intermetallic Li2MgIn in Fm-3m, #225 by vdW-DF-cx → ΔH_f -0.24 eV per atom
HfNbCu in P4/nmm by PBEsol → Hill-averaged Poisson ratio 0.329, polycrystalline longitudinal sound velocity 4.527 km/s, v_t (polycrystal) 2.285 km/s, Debye temperature derived from elastic moduli 298.4 K
intermetallic SrIn2Ag3 in P6/mmm, #191 by HSEsol → computed band gap E_g 0.00 eV
H (hydrogen) in Pa-3, #205, pressurized to 1 GPa by vdW-DF → softest optical mode frequency at q = 0 (negative if unstable) -84.50 cm-1